First-principles data

When the cleavage of the Si–O bond by aqueous H2PO4⁻ in the Si(OSiH3)2F-OSiH3 cluster model of SiO2 (plus 3 explicit H2O, etchant conc. 1 M, proceeding associatively) is calculated with PBE0-D3(BJ)/SMD//B3LYP-D4 (remark: this method missed its lab check), the Gibbs energy barrier at 25 °C (largest rise from the reactants or any minimum reached first) is 40.9 kJ/mol and the log10 of the Eyring rate per bond in s⁻¹ (25 °C, 1 mol/L of etchant) is 5.6.